When RbNa2SbCl6 (space group R3) is calculated with r2SCAN+rVV10, the hole effective mass mh* in the (001) plane is 16 m0 and the mh* along c is 37 m0.

We ran r2SCAN meta-GGA on Ba2GeO4 (space group Pnma) and found that its hole effective mass along b is 0.97 m0, its mh* along c is 3.1 m0 and its hole effective mass along the a axis is 7.5 m0.